Computed values

With DFT-LDA, we obtain for Ta2Si2CGe3 (#35) (at 4 GPa) a lattice constant a of 8.721 Å, a lattice constant b of 15.74 Å, a lattice constant c of 3.470 Å, a density of 9.035 g/cm³, a mean distance to the nearest neighbour of 2.295 Å and a shortest distance from Ge to its first shell of neighbours of 2.470 Å.
Calculations on BaPd2CTe (P4mm) (-3% biaxial strain in the (001) plane) with DFT (PBEsol) yield a lattice constant a of 3.794 Å, a lattice constant c of 6.976 Å, a density of 8.098 g/cm³, a mean distance to the nearest neighbour of 2.480 Å, a shortest distance from Pd to its first shell of neighbours of 2.133 Å and a longest distance from Pd to its first shell of neighbours of 2.133 Å.